{"formula": "interstitial H near the pseudomorphic In0.5Ga0.5As/InP(001) interface", "case": "in InP, 1.1 Å from interface 1, +1 charge state attached to 1 P, -1 charge state attached to 2 In", "xc": "TASK", "remark": "one site in one model; its depth differs with its charge; the same calculation in HSE06 missed its lab check", "effective correlation energy U_eff at charge state 0 [eV]": -0.68}
{"formula": "In2O3 (Ia-3) with Ce on 6.25% of the In sites (1.9×10²¹ cm⁻³)", "case": "periodic array of neutral dopants, site beside 6 O, at the undoped r2SCAN lattice, site symmetry 2, no spin-orbit coupling", "xc": "r2SCAN", "remark": "the same calculation in HSE06 missed its lab check; another form is close in energy, and other methods may prefer it; dopant states pin the Fermi level, so the carrier count is an estimate", "calculated doping-induced band gap change between the host-like band edges [eV]": 0.289}
{"formula": "hexagonal 2H-WSe2 (P63/mmc) with Se sites 1.56% occupied by Br (5.0×10²⁰ dopants/cm³)", "case": "neutral impurities arranged periodically in the bulk layered host, at the pure host's r2SCAN+rVV10 lattice constants", "xc": "r2SCAN on r2SCAN+rVV10 geometries", "remark": "not checked against measurements", "spin-orbit-induced change in the band-filling energy E_F − E_c of the undoped host at equivalent rigid-band electron doping [eV]": -0.003}
{"formula": "1.3×10²¹ cm⁻³ Mn-doped SiC (polytype 4H, P63mc, Si-site dopant fraction 2.78%)", "case": "neutral impurity under periodic boundary conditions, cubic-like (k) site surrounded by 4 C, site-symmetry group 3m, cell held at the undoped r2SCAN lattice, without spin-orbit coupling", "xc": "HSE06 on r2SCAN geometries", "remark": "not checked against measurements; another form is close in energy, and other methods may prefer it", "mean energy of the second-lowest minority-spin Mn d level in the conduction band above the valence band edge [eV]": 4.93, "energy of the bottom of the second-lowest minority-spin manganese d level in the conduction band above the valence-band maximum [eV]": 4.92, "E_top of the second-lowest minority-spin Mn-d resonance in the conduction band, relative to the valence-band maximum [eV]": 4.94, "occupation of the second-lowest minority-spin Mn d level in the CB [%]": 0.0, "percentage of the second-lowest minority-spin Mn d level in the conduction band localized on Mn [%]": 39}
{"formula": "SiCl4 on Co/Si-terminated CoSi(100) with 6.8 preadsorbed Cl atoms/nm²", "case": "A = 1.17 nm²", "xc": "optB88-vdW//rev-vdW-DF2", "remark": "the same calculation in rev-vdW-DF2 missed its lab check on clean surfaces", "adsorption energy (negative values indicate binding) [eV]": -0.51}
{"formula": "reaction Al(C2H5)2(EtCp)* → Al(C2H5)2* + (EtCp)* on Al/Ru-terminated RuAl(110)", "xc": "r2SCAN+rVV10//rev-vdW-DF2", "remark": "this method puts whole depositions too far uphill; an adsorbate's ring lies on the surface, and has nearly left its metal; the slab's lower magnetic state isn't used", "reaction energy with each species adsorbed separately [eV]": -0.37}
{"formula": "Sc(cyclo[CCHCHCHCH])(Me-amd)Cp adsorbed on Sc/Si-terminated ScSi(010) (axes c < a < b)", "case": "Me-amd: N,N'-dimethylacetamidinate", "xc": "rev-vdW-DF2", "remark": "an adsorbate's ring lies on the surface, and has nearly left its metal", "shortest Sc-Si distance (adsorbate Sc, surface Si) [Å]": 2.79, "nearest-neighbor distance from adsorbate Sc to surface Sc [Å]": 3.34, "shortest N-Sc distance (adsorbate N, surface Sc) [Å]": 2.25, "shortest C-Sc distance (adsorbate C, surface Sc) [Å]": 2.40, "shortest H-Sc distance (adsorbate H, surface Sc) [Å]": 2.24, "maximum Sc–N bond distance in the adsorbate [Å]": 2.54}
{"formula": "the third transition state in the aqueous cleavage of the Sc-N bond of ScF2(H2O)-NHSc(OH)2(H2O) (a cluster model of ScN) by HF2⁻", "case": "3 further explicit waters, etchant at 1 mol/L, a path on which the metal first binds the new group; at this point: Sc-N breaks and H transfer", "xc": "ωB97M-V/SMD//B3LYP-D4", "Wiberg bond index of the Sc–N bond to the leaving group": 0.11, "IAO charge on the central Sc atom [e]": 1.45, "IAO atomic charge on the departing N atom [e]": -0.99}